Computed values

[r2SCAN meta-GGA] ScAg8Zn2 (space group #12): scandium electric field gradient (V_zz) = 0.84 ×10²¹ V/m², electric field gradient asymmetry η at the scandium nucleus = 0.77, size of the Sc NMR quadrupolar coupling C_Q = 4.45 MHz, highest ν_NQR(Sc) = 0.893 MHz, zinc electric field gradient (V_zz) = -1.24 ×10²¹ V/m², electric field gradient asymmetry η at the zinc nucleus = 0.62
[r2SCAN meta-GGA] LaMg2SnGe (space group I4mm): lanthanum electric field gradient (V_zz) = 4.08 ×10²¹ V/m², electric field gradient asymmetry η at the lanthanum nucleus = 0.00, size of the La NMR quadrupolar coupling C_Q = 20.3 MHz, highest ν_NQR(La) = 4.36 MHz, magnesium electric field gradient (V_zz) = 0.15 ×10²¹ V/m², electric field gradient asymmetry η at the magnesium nucleus = 0.24
[r2SCAN meta-GGA] Ba2InSn (space group #11): indium electric field gradient (V_zz) = -5.62 ×10²¹ V/m², electric field gradient asymmetry η at the indium nucleus = 0.03, size of the In NMR quadrupolar coupling C_Q = 105 MHz, highest ν_NQR(In) = 17.5 MHz, tin electric field gradient (V_zz) = -9.54 ×10²¹ V/m², electric field gradient asymmetry η at the tin nucleus = 0.76
[r2SCAN meta-GGA] Na3YF7 (space group #8): yttrium electric field gradient (V_zz) = -3.72 ×10²¹ V/m², electric field gradient asymmetry η at the yttrium nucleus = 0.75